Compound, Symmetry, Case, Method, Remark, Result, experimental value
cubic BAs, -, "Ge_As, defects of charge -1, ignoring scattering from mobile carriers", PBEsol (partly with r2SCAN force constants) + T-matrix and Boltzmann transport, the same calculation in r2SCAN missed its lab check on dopants that give free carriers; the change in the bonds probably reaches beyond the atoms calculated, "κ_lat(300 K) at a defect concentration of 1×10¹⁷ cm⁻³ 1250 W/m·K; κ_ph (T = 300 K, n_def = 1 × 10¹⁸ cm⁻³) 1250 W/m·K; phonon thermal conductivity at 300 K and a defect density of 1 × 10¹⁹ cm⁻³ 1170 W/m·K; k_ph (300 K, defect conc. 1e20 cm⁻³) 776 W/m·K; lattice thermal conductivity at 300 K for a defect concentration of 1 × 10²¹ cm⁻³ 292 W/m·K", -
an isolated pair of neutral Co and In atoms, -, "lowest electronic state found, head-on collision, by centre-of-mass energy", scalar-relativistic r2SCAN, not checked against measurements; r2SCAN's free Co atom has a configuration that isn't the lowest in CCSD(T), minimum interatomic separation R_min in a collision at 1 eV 1.905 Å; minimum interatomic separation R_min in a collision at 3 eV 1.791 Å; minimum interatomic separation R_min in a collision at 10 eV 1.591 Å; minimum interatomic separation R_min in a collision at 30 eV 1.361 Å; minimum interatomic separation R_min in a collision at 100 eV 1.094 Å, -
AlRu, "Pm3̄m, #221", B diffusing interstitially, r2SCAN+rVV10 + harmonic transition-state theory on rescaled r2SCAN geometries and vibrations, not checked against measurements, "log10 of the diffusion coefficient in m²/s at 100 °C -24.5; log10 of the diffusion coefficient in m²/s at 400 °C -16.1; log10 of the diffusion coefficient in m²/s at 800 °C -12.1; diffusion E_a (local Arrhenius slope, 400 °C) 1.40 eV; log₁₀[D₀/(m² s⁻¹)] at 400 °C -5.6", -
"3-atom Ir cluster on bare NiSi(010), in the setting Pnma, whose b is the shortest axis", -, "putative global minimum, including any reaction with the surface", r2SCAN+rVV10, "may include a change of the surface itself; it reacts with the surface, and a lower structure may well be missing; the thin slab distorts; the surface is metastable, as it has a lower form", minimum Ir-Ir interatomic distance in the cluster 2.83 Å; minimum distance to surface Si atoms 2.29 Å; Bader charge transfer from the cluster to the support (positive when the cluster loses electrons) -4.17 e; net spin magnetization of the cluster by Hirshfeld partitioning 0.3 μ_B; adhesion energy relative to the free cluster frozen in its supported geometry (positive = bound) 20.55 eV, -
β-SiC, -, "Li_C, net charge +3, off-centre Li in the optimised geometry, akin to an interstitial with an adjacent vacancy", HSE06 hybrid DFT, "from a small supercell, whose images affect the defect strongly", d(Li–Si) for the 7th closest Si atom among the neighbours of Li and of its initial site 3.75 Å; stretching constant k(Li–Si) for the 7th nearest Si among atoms neighboring Li or its starting site 0.0 eV/Å², -
BOC(CH₃)(CHC(CH₃)(O))/Ru(0001), -, -, optB88-vdW//rev-vdW-DF2, "the same calculation in rev-vdW-DF2 missed its lab check; some starts fell apart, so it may be short-lived", "formation energy (gas-phase reference states: BH₃, H₂O, CH₄, H₂) 1.99 eV", -
"fluorinated α-Al2O3(0001), with 5.1 terminal F and 5.1 bridging F per nm²", -, "recoil ejection of F from the surface, kick along the outward normal to the F atom, which has 1 F-Al bond to the surface and is outermost, 1.37 nm² cell at 0 K", r2SCAN molecular dynamics, not checked against measurements, recoil energy at the ejection threshold 8.01 eV; recoil threshold in units of the frozen-atom removal energy 1.15, -
gas-phase reaction Ge(triaz)2 → Ge(triaz) + triaz, -, "triaz: 1,3-diisopropyltriazenido", a collision-limit estimate on PBE0-D3(BJ), not checked against measurements, upper bound on log10(k∞/s⁻¹) at 200 °C -7.4; upper bound on log10(k∞/s⁻¹) at 300 °C -2.2; upper bound on log10(k∞/s⁻¹) at 400 °C 1.3, -
cyclo[CH(SiCl₂)CHCHCHCH]* -> cyclo[CH(SiCl)CHCHCHCH]* + Cl* on Si-terminated NiSi₂(111), -, -, r2SCAN+rVV10//rev-vdW-DF2, the same calculation in rev-vdW-DF2 missed its lab check, activation energy (E_a) relative to the adsorbed reactant state 0.98 eV, -
Ge, -, "Mn_Ge, total magnetic moment 3 μB for q = 0 and 4 μB for q = -1", r2SCAN meta-GGA, may be a broken-symmetry spin state; depends on the cell's size; this method missed its lab check, (−/0) thermodynamic transition level above the valence band edge 0.18 eV; (−/0) thermodynamic transition level below the conduction band edge 0.27 eV, "Ge (Fd-3m): defect level above the valence band 0.16 eV (for Mn, deep acceptor), defect level below the conduction band 0.37 eV (for Mn, acceptor, Hall and photoconductivity)"
gaseous Y(OH)3, -, name: trihydroxoyttrium, ωB97M-V//ωB97X-D3(BJ), -, cation relaxation energy (E_relaxed − E_neutral geometry) -0.86 eV, -
Mo4/Ti(0001), -, no reaction with the surface, RPBE, the same calculation in r2SCAN+rVV10 missed its lab check; rests on an intact structure that is metastable against reacting with the surface; the slab's magnetism may be an artefact, energy of the heaped or upright form less the flat-lying form 1.31 eV, -
amorphous InGaZnO₄, -, "Ga atom (bonded to 5 O; 3.54 Å from the defect) at an O vacancy (charge 0; the missing O was bonded to 1 In, 1 Ga and 1 Zn; nearest metals In at 1.4 Å, Ga at 1.6 Å, Zn at 2.3 Å, Zn at 2.8 Å and Zn at 3.0 Å)", HSE06 on r2SCAN geometries, such values missed their lab check; a learned potential made the glass, ⁷¹Ga quadrupolar coupling constant C_Q 21.6 MHz, -
initially clean Cu(111) after adsorption of 13.7 H atoms per nm², -, "removal of one surface atom as Cu(g), 0.66 nm² surface cell", rev-vdW-DF2//r2SCAN+rVV10, not checked against measurements; an upper bound, "energy required for removal at the least strongly held site found, any ligands being taken from the surface 4.38 eV", -
α-quartz SiO2, P3221, "N on O's site next to interstitial Cu, charge -1, spin 1/2, about C1 symmetry, nucleus: O with 2 Si at 1.60 to 1.74 Å and 1 Cu at 2.36 Å, 2.36 Å from the atom with the most spin", HSE06 hybrid DFT, this charge is never the stable one, p-orbital spin population in the atom's PAW sphere 0.124 electrons, -
the gas-phase reaction Ru(PF3)4 → Ru(PF3)3 + PF3, -, -, a collision-limit estimate on ωB97M-V//PBE0-D3(BJ), not checked against measurements; a ground state's spin is unsure, upper bound on log10(k∞/s⁻¹) at 200 °C -0.2; upper bound on log10(k∞/s⁻¹) at 300 °C 3.2; upper bound on log10(k∞/s⁻¹) at 400 °C 5.6, -